Simulation summary

Task: estimate the r²SCAN+rVV10 result for OH adsorbed on GaN(0001), with OH on three in four of the top Ga atoms and H2O on the rest (non-dissociative adsorption, θ = 0.95 nm⁻²) (remark: a self-trapped state could be lower; the gap nearly closes, so it's sensitive to the cell and method; the slab has an unscreened polarization field; the surface is metastable, as it has a lower form; at best metastable, as a reacted form is lower in r2SCAN+rVV10; a bond of the surface opens).
Answer: deformation energy of the surface 2.14 eV, E_def(adsorbate) 0.01 eV, interaction term of the adsorption energy, with adsorbate and surface in their deformed geometries -2.83 eV, Ec^nl contribution to E_ads -0.17 eV, adsorption ΔZPE 0.15 eV and highest-frequency harmonic mode of the adsorbate 3818 1/cm